P substituting for S in SrCu2S2 [I4/mmm] (1 in 10) was studied in GGA-PBEsol, where its lattice parameter along the a axis equals 3.762 Å, its lattice constant c equals 12.18 Å, its mean dopant–neighbour distance over the 4 closest atoms equals 2.298 Å and its volumetric strain based on volume per atom equals 0.537 %. Within MACE-MPA-0 (machine-learned potential), In2AlGaP3As [Cm] is found to have a transverse acoustic velocity v_T in polycrystalline form of 2.845 km/s and a Debye temperature Θ_D from the average sound velocity of 326.9 K. ordered Sn0.5Si0.5 [F-43m, cubic] was studied in PET-OMat-S (machine-learned potential), where its V/N equals 28.0 Å^3/atom. A neutral Ag monovacancy in Fe3Ag [Pm-3m, cubic] (32 atoms/cell) was studied in GGA-PBEsol, where its mean density of states in a window of roughly ±0.4 eV centred on E_F equals 1.049 states/eV per atom, its spin polarization P close to the Fermi level equals -52.42 %, its M_tot per cell equals 62.74 Bohr magnetons and its largest atomic spin magnetic moment equals 2.633 Bohr magnetons. Within PET-MAD-S 1.6 (machine-learned potential), Ca2WN2 [C2/m, monoclinic] is found to have a V/N of 16.3 Å^3/atom. A neutral C monovacancy (site 1 of 5) in HfTa3WC5 [Cm, monoclinic] (30 atoms/cell) was studied in GGA-PBE, where its mean density of states in a window of roughly ±0.4 eV centred on E_F equals 0.337 states/eV per atom. ordered CuIn0.5Al0.5O2(11-20) [R-3m, rhombohedral] (film 6.1 angstroms in thickness) was studied in GGA-PBEsol, where its ionisation energy equals 4.64 eV. LaY2Se3 [Immm, orthorhombic] was studied in PET-OMAD-S (machine-learned potential), where its transverse acoustic velocity v_T in polycrystalline form equals 1.988 km/s and its Debye temperature Θ_D from the average sound velocity equals 229.4 K. Within PBE0+D3(BJ), the (100) surface of Hf2N2O [C2/m] (11.1 Å film) is found to have a calculated band gap of 3.66 eV. Within MACE-MPA-0 (machine-learned potential), Cu4Mn2SnPtS8 [Amm2, orthorhombic] is found to have an arithmetic mean of the Voigt and Reuss shear moduli of 17.13 GPa, an E_Hill of 47.46 GPa, a highest Γ-point phonon frequency of the simulation cell of 319.0 cm^-1, an isotropic Poisson ratio (VRH) of 0.386, a polycrystalline longitudinal sound velocity of 4.308 km/s and a transverse acoustic velocity v_T in polycrystalline form of 1.858 km/s. ordered Ba0.5Sr0.5HfO3(100) [I-42m, tetragonal] (film 8.8 angstroms in thickness) was studied in GGA-PBE, where its E_surf equals 1.17 J/m². Within GGA-PBEsol, cinnabar-type HgTe(10-10) (film 5.2 angstroms in thickness) is found to have an avg. NN distance r_NN of 2.804 Å, a film thickness measured between the outermost atomic centers of 4.717 Å and a smallest interatomic separation of 2.764 Å. A neutral P vacancy (next to 3 Ga and 1 P) in GaAlP2 [R3m] (28-atom cell, from the pure elements) was studied in PET-OMat-S (machine-learned potential), where its defect formation energy equals 2.15 eV. IrNiGeSi [Pmc2_1, orthorhombic] was studied in GGA-PBEsol, where its lattice parameter along the a axis equals 3.423 Å, its b equals 5.919 Å, its lattice constant c equals 5.388 Å, its mass per unit volume equals 10.70 g/cm^3, its avg. NN distance r_NN equals 2.359 Å and its smallest interatomic separation equals 2.321 Å. Within GGA-PBEsol, ZrIrNi2Si4 [Pm, monoclinic] is found to have a mean density of states in a window of roughly ±0.4 eV centred on E_F of 0.374 states/eV per atom. tetragonal WSi2(001) [I4/mmm, tetragonal] (film 11.8 angstroms in thickness) was studied in GGA-PBEsol (remark: doubtful: it includes the strain energy of another functional's geometry), where its E_surf equals 2.81 J/m².